Calculated properties

According to RPBE//r²SCAN+rVV10, the reaction O-H* + Ga(iPr)3 → O-Ga(iPr)2* + C3H8 (first ligand exchange) on hydroxyl-covered β-Ga2O3(010) surface bearing 5.8 terminal and 5.8 bridging OH groups nm⁻² (1.37 nm² supercell) (remark: r2SCAN+rVV10 missed its lab check on barriers) has a forward reaction barrier from the adsorbed state of 0.93 eV, a ΔE‡ measured from the infinitely separated reactants of 1.45 eV, a reverse activation energy from the adsorbed products of 1.96 eV and an effective energy barrier including the desorption step (largest climb from any state to any later state) of 1.45 eV.

According to HISS, a Si vacancy with added 4 H near the interface of SiO2 on the polar faces of 4H-SiC (0.7 Å inside 4H-SiC from interface 1, SiO2/4H-SiC on the (0001) Si face) (remark: one site in one model; one charge is only metastable; the defect moves or rebonds away from this site; includes a wider rearrangement of the stack; its depth differs with its charge; the same calculation in HSE06 missed its lab check) has a Fermi level above the 4H-SiC VBM at which charge states +4 and 0 have equal formation energy of -0.79 eV.

According to ωB97X-D3(BJ), gaseous Hf(OMe)4(NMe3) (name: tetramethoxo(trimethylamine)hafnium) has a center-to-ligand d_min(Hf–O) of 1.940 Å, a max. central atom-ligand distance d(Hf-O) of 1.983 Å, a distance between Hf and N of 2.433 Å, a minimum N-Hf-O angle of 82 deg, a θ_max(N–Hf–O) of 180 deg and an O-Hf-O bond angle (min.) of 98 deg.

According to rev-vdW-DF2, CH2 on Mo(110) at an initial Cp coverage of 2.3 nm⁻² (supercell area of 1.75 nm²) (remark: this method missed its lab check on clean surfaces; the clean surface's cell may differ in width) has an adsorption energy difference from the bare surface (positive if weaker) of -0.01 eV.

According to r²SCAN ΔSCF, an O atom (bonded to 1 Al at 1.78 Å, 2 Mo at 2.02 to 2.15 Å and 1 La at 2.35 Å; bonded to the added La; 1.4 Å outside the electrode's outer plane) at La on Mo's site (0.6 Å outside the electrode's outer plane) in a stack of amorphous Al2O3 between Mo(110) electrodes with 6.2 more O per nm² (remark: atoms' shifts narrowly missed their lab check; one small model of the interface; the stack has a lower, rebuilt form) has a ΔBE (O 1s, same atom, with defect minus without) of -0.07 eV.

At the r2SCAN meta-GGA level, the (V_{F}–La_{Ca}) defect complex in CaF2 in Fm-3m, No. 225 (ground-state structure at each charge state q) (remark: the supercell may bias an open shell's anisotropy; not checked against measurements) shows a (dE_f/dε_∥)_min over orientations, (001) biaxial strain, tension positive, q = -1, EF = E_VBM of -151 meV/%, a largest (most positive) strain derivative of the formation energy among defect orientations, (001) biaxial tension, charge state -1, Fermi level at the valence band maximum of -141 meV/%, a strain derivative of the defect formation energy for uniaxial stress along [110] (tensile strain positive), charge state -1, EF at the VBM, minimum over defect orientations of -40 meV/% and a max. dE_f/dε over orientations (uniaxial stress ∥ [110], tensile ε > 0, q = -1, EF = E_VBM) of -38 meV/%.

According to RPBE on r²SCAN geometries, the recoil ejection of SiCl2 from the surface of rearranged amorphous SiO2 with free OH, then modified by adding 4.1 HCl per nm² (whole SiCl2 group kicked along the outward surface normal, 2 Si–O bonds to the surface, group's Si atom 1.29 Å below the topmost atom, 1.45 nm² cell, 0 K) (remark: not checked against measurements; a learned potential made the glass) has an unrelaxed removal energy of neutral SiCl2 (all atoms fixed) of 9.02 eV.

At the DD-r²SCAN level, an As_{Al} center in corundum (Al2O3) (N↑ − N↓ equivalent to 0 μB at q = +2 and 1 μB at q = +1) (remark: one charge is never the lowest (negative U); from an extrapolated curve; such barriers missed their lab check, and real ones can be far lower) shows a classical e⁻ capture barrier (CCD curve crossing, q_initial = +2) of 0.89 eV.

According to PBEsol ΔSCF on r²SCAN+rVV10 geometries, a surface Ta atom (bonded to 5 N, and to N of the adsorbate; 0.5 Å below the adsorbate-free surface's top heavy atom; one of 2 alike) beside intact adsorbed Sn(NMe2)4 on clean, distorted cubic TaN(100) surface (coverage 0.65 × 10¹⁴ cm⁻²) (remark: its lab check passed, but had no case like this; the thin slab distorts; the surface is metastable, as it has a lower form; the slab is probably too thin, so it may be 0.4 eV off; its calibration, in a metal, may not carry over; at best metastable, as a reacted form is lower) has a BE(Ta 4f7/2) relative to the Fermi edge with single-line experimental calibration of 23.71 eV.

At the r2SCAN meta-GGA level, Zr at the coincidence interface of Cu(111) with Ti(0001) (one solute atom per 0.66 nm², matched at 4:3 surface cells, rotated by 30°, Ti strained by -0.6% and -0.6%) (remark: not checked against measurements; an idealized interface, with no sites tried inside the Ti) shows a minimum segregation energy over all sites, relative to a substitutional site in bulk Cu (negative if bound) of -0.12 eV.

According to rev-vdW-DF2, Cl(ads) on Ir(111) with an existing AlCl coverage of 4.8 nm⁻² (supercell area of 1.03 nm²) (remark: this method missed its lab check on clean surfaces) has an adsorption energy, with more negative values meaning stronger binding of -3.03 eV and an adsorption energy difference from the bare surface (positive if weaker) of 0.19 eV.

At the r²SCAN+rVV10 with HSE06 band edges level, Br on S's site in 3R-MoS2 in R3m (on the 3a site with 3 Mo neighbours at a mean 2.40 Å) (remark: this method missed its lab check) shows a most positive stable charge state of 1 e.

According to ωB97X-D3(BJ), the gas-phase protolysis Pt(CH3)(NH2)2Cp + NH3 → Pt(NH2)3Cp + CH4 has an entropy change from separated reactants to the transition state on the singlet potential energy surface at 298 K and 1 bar of -153.1 J/(mol K) and a ΔZPE‡ (singlet, relative to separated reactants) of -5.8 kJ mol⁻¹.

At the LAK on r²SCAN geometries level, an O atom (bonded to 3 In; 3.86 Å from the defect) at interstitial H (charge +1; as a hydroxyl; nearest metals In at 2.4 Å, In at 2.4 Å, Ga at 2.4 Å, Zn at 2.6 Å and Zn at 3.2 Å) in amorphous multicomponent oxide with In, Ga and Zn cations in a mole ratio of 3:1:2 (remark: such values missed their lab check; a learned potential made the glass) shows a nuclear quadrupole coupling constant C_Q of ¹⁷O of 3.81 MHz.

According to HSE06 hybrid DFT, the (Ga_{Zn}–Ag_{Zn}) defect complex in ZnO (charge +1, spin 1/2, about C1 symmetry, nucleus: O with 4 Zn at 1.97 to 2.02 Å, 3.04 Å from the atom with the most spin) has a local p-channel spin population (PAW-sphere projection) of 0.011 electrons.

At the r²SCAN+rVV10 level, single Re atom on freestanding 1T-HfSe2 monolayer with one Se vacancy in the top Se layer (remark: this method missed its lab check) shows a depth of the deepest binding site below the free-atom energy (positive if bound) of 4.78 eV, a transition-state energy relative to the isolated atom, for passage through the sheet of -3.28 eV, a lowest-energy-site energy with respect to bulk rhenium of 3.18 eV, a saddle-point energy for Re permeation through the sheet, relative to bulk Re of 4.68 eV, a ΔE at the most stable site, relative to an adatom on the defect-free sheet of -1.13 eV and a transition-state energy of through-layer migration, adatom on the pristine layer as reference of 0.38 eV.

According to DD-r²SCAN, Al on Si's site next to a vacancy of N in β-Si3N4 in P63/m (on the N site with 3 Si neighbours at a mean 1.73 Å, net spin 1 μB at charge +1 and 0 μB at charge 0) (remark: one charge is never the lowest (negative U); from an extrapolated curve; such barriers missed their lab check, and real ones can be far lower) has a classical hole trapping barrier from configuration-coordinate potential energy curves, defect charge 0 before capture of 0.02 eV and a non-radiative hole-capture barrier by Marcus theory, starting from charge state 0 of 0.03 eV.

At the B2GP-PLYP-D3(BJ)//ωB97X-D3(BJ) level, the gas-phase dissociative electron attachment e⁻ + AlMe2(iPr-amd) → AlMe2⁻ + iPr-amd (iPr-amd: N,N'-diisopropylacetamidinato) (remark: not checked against measurements) shows a thermochemical threshold Eth(0 K) of 4.55 eV.

At the r²SCAN+rVV10 level, the band of the bend of CH bonded to two C and Co (mixed with the bend of CH bonded to two C; the 2nd highest in wavenumber of 3 such; 2 modes per cell) at the reacting site after the step aniline → NHPh* + H* (aniline dissociates at a bond to H) on uncovered (0001) face of cobalt (0.8 nm² surface cell) (remark: the product may have lower forms) shows a participation of the named motion in the band of 37 %.

At the PBE0-D3(BJ)/SMD//B3LYP-D4 level, aqueous oxalic acid attack breaking the Ga-O bond of Ga(OH)2(H2O)-OGa(OH)2(H2O) (Ga2O3 cluster model) (3 additional explicit water molecules, 1 M etchant, pathway in which the metal first binds the incoming group) (remark: this method missed its lab check; no saddle was found, so a constrained structure stands in for it; includes the metal's uptake of water; the metal may hold too few waters; forms with a further bridge, which can be much lower, were left out) shows a Gibbs free energy of TS2 (Ga–O bond formation) relative to the separated reactants at 25 °C of -29.3 kJ mol⁻¹.

At the r²SCAN on r²SCAN+rVV10 geometries level, a free-standing (111) film of 10 cation layers cut from polar orthorhombic (Pca21) Hf0.5Zr0.5O2 (polar axis c, Hf and Zr in alternate planes, with 1 × (OH⁻ added on the positive face and H⁺ added on the negative face) per 45 Å² cell) (remark: not checked against measurements) shows a surface energy γ (mean of both faces, relative to the crystal and free H2O at 0 K) of 1.01 J/m², an energy with respect to the bulk monoclinic (P21/c) phase and isolated H2O at 0 K of 198.4 meV per cation, a bulk energy of the parent phase with respect to monoclinic P21/c bulk of 54.6 meV per cation and an adsorption energy ΔE_ads of H2O on the bare slab, normalized per pair of surface charges added (negative if stabilizing) of -3.074 eV.

At the PBEsol on HSE06 geometries level, the (H_{i}–Y_{Zr}) defect complex in m-ZrO2 (charge -1, spin 1/2, about C1 symmetry, nucleus: Zr with 7 O at 2.03 to 2.29 Å, 3.32 Å from the atom with the most spin) (remark: not checked against measurements; this charge is never the stable one) shows a ⁹¹Zr quadrupole coupling constant CQ of -21.1 MHz.

At the PBEsol ΔSCF on r²SCAN+rVV10 geometries level, an N atom (in C8H24HfN4; bonded to 2 C and Hf, and to Si of the surface) of reacted Hf(NMe2)4 (turned into C8H24ClHfN4 (with Cl from the slab, on Si)) on dimerized (100) surface of Si0.5Ge0.5 with (2×1) periodicity and one chlorine atom adsorbed on each dimer atom (coverage 0.82 × 10¹⁴ cm⁻²) (remark: its lab check passed, but had no case like this; one random arrangement of the alloy; other products may be lower) shows a N 1s BE (vs. E_vac of the adsorbate-free surface, one-point calibration to experiment) of 404.48 eV.

At the HSE06 hybrid DFT level, a Si dangling bond (backed by two Si and one O) with B in place of the Si near the interface of HfO2/SiO2 on Si(001) (0.5 Å inside the Si from interface 4, where its bottom (001) surface meets SiO2) (remark: one site in one model; not checked against measurements) shows a passivation reaction energy (negative if exothermic) exchanging atoms with α-rhombohedral B and Si (Fermi level at mid-gap of Si) of -0.36 eV.

At the DD-r²SCAN level, the (Sn_{C}–Mg_{C}) defect complex in C in Fd-3m, No. 227 (ground-state structure at each charge state q) shows a min eig(Pij), elastic dipole tensor, q = +1, EF − E_VBM = 0 (positive for expansion) of 34.7 eV, a middle of the three eigenvalues of the elastic dipole P, charge state q = +1, Fermi level pinned at the VBM, P > 0 for expansion of 76.6 eV and a P1 in the +1 charge state for EF = Ev (elastic dipole principal values ordered P1 ≥ P2 ≥ P3, positive for dilatation of the crystal) of 84.3 eV.

At the HSE06 (relaxed in HSE06) level, Cl_i defect in amorphous In-Ga-Zn oxide, cation ratio In:Ga:Zn = 1:3:2 (remark: a learned potential made the glass; not checked against measurements; a lower hop is often missed; one hop doesn't show how mobile it is) shows a SD of the lowest hop barrier over sites, Cl hopping at charge -1 of 0.70 eV.

According to r2SCAN meta-GGA, an O atom (bonded to 2 In and 2 Zn; 3.22 Å from the defect) at an O vacancy with one H 2.1 Å away (charge -1; as H on metal; the missing O was bonded to 2 In and 2 Zn; the metals nearest to the vacant site are In at 1.4 Å, Zn at 2.2 Å, Zn at 2.6 Å, Zn at 2.7 Å and In at 2.7 Å) in amorphous In-Ga-Zn oxide (In:Ga:Zn = 5:1:6) (remark: not checked against measurements; a learned potential made the glass; the structure isn't a minimum in HSE06; it may ionize in a larger cell; metals trap two of the electrons, and in HSE06 such forms are almost never as stable as charge +1; without the cell's charged background, about 0.2 eV higher per unit of positive charge; with the core hole its sign may differ) has an initial-state ΔBE(O 1s) vs. the O mean in the defect-free film of 0.23 eV and an initial-state chemical shift of the O 1s XPS binding energy from the same atom's defect-free value of 0.03 eV.

At the r2SCAN meta-GGA level, S on the Si site at the tetragonal MoSi2(110)/N-terminated wurtzite AlN(000-1) coincidence interface (most compressed Si site, solute density 1/0.71 nm⁻², coincidence cell 4:9, twist 0.1°, ε(AlN) = -2.8%, -3.1%) (remark: not checked against measurements; an idealized interface, with no sites tried inside the AlN) shows a segregation energy relative to a substitutional site in bulk MoSi2 (negative = favorable segregation) of -1.03 eV.

According to DD-PBE0 on HSE06 geometries, the (F_{i}–Li_{Zn}) defect complex in InGaZnO4 in P2/m, No. 10 (Ga and Zn ordered in rows, charge +1, spin 3/2, about C1 symmetry, nucleus: Zn with 4 O at 1.94 to 1.98 Å, 4.22 Å from the atom with the most spin) (remark: the isotropic part lacks core polarization) has an a_iso(⁶⁷Zn) of -8.31 MHz and an axial hyperfine parameter b(⁶⁷Zn) (where A∥ = a + 2b) of 0.55 MHz.

According to DD-PBE0 on HSE06 geometries, Al on Ge's site next to Al on Ge's site in rutile GeO2 in P42/mnm (charge -1, spin 1/2, about Cs symmetry, nucleus: Al with 6 O at 1.84 to 2.01 Å, part of the defect, 2.01 Å from the atom with the most spin) has a ²⁷Al nuclear quadrupole coupling constant (NQCC) of -4.72 MHz and a spin density integrated over the atom's Voronoi cell of -0.007 electrons.

According to r²SCAN with semicore states, an O atom (bonded to 3 In at 2.10 to 2.13 Å) in amorphous In-Zn-O with In:Zn = 1:2 (quenched, defect-free, sample ID 3) (remark: such values missed their lab check; a learned potential made the glass) has a nuclear quadrupole coupling constant C_Q of ¹⁷O of -5.63 MHz.

According to HSE06 hybrid DFT, a vanadium dopant on a titanium site in rutile TiO2 (charge -1, spin 1, about D2h symmetry, nucleus: Ti with 6 O at 1.92 to 2.02 Å, 3.54 Å from the atom with the most spin, mean of 4 alike) (remark: hardly checked against measurements for such a metal) has a ⁴⁷Ti isotropic hyperfine coupling constant of -0.70 MHz and an A_dip(⁴⁷Ti) (A∥ = A_iso + 2A_dip) of -0.19 MHz.